* monoclinic ZrO2 in P21/c, Ta on Zr's site next to interstitial H, charge +1, spin 1/2, about C1 symmetry, nucleus: Zr with 7 O at 2.05 to 2.26 Å, 3.54 Å from the atom with the most spin: PBEsol on HSE06 geometries (remark: hardly checked against measurements for such a metal; this charge is never the stable one; the isotropic part lacks core polarization) anisotropic component (A∥ − A_iso)/2 of the ⁹¹Zr hyperfine tensor 0.48 MHz